We ran DFT (PBEsol) on the band of the antisymmetric Si-O stretch of OH bonded to Si (mixed with the bend of OH bonded to Si; motion of the slab's own bonds; one mode per cell) at the reacting site after the step O-H* + SiMe3Cl → O-SiMe3* + HCl on OH-terminated amorphous SiO2 (4.1 OH nm⁻²) (computational cell 1.5 nm² in area) (remark: such values missed their lab check in r2SCAN+rVV10; one small patch, and a learned potential made the glass; the product may have lower forms) and found that its harm. freq. is 1033 1/cm.
When the band of the Si-Cl stretch of Cl bonded to Si (one mode per cell) at the reacting site before the step H(g) + Cl* → HCl(g) (at a surface Si atom) on Cl-covered Si(110) (1.3 nm² cell) is calculated with DFT (PBEsol), the harm. freq. is 545 1/cm.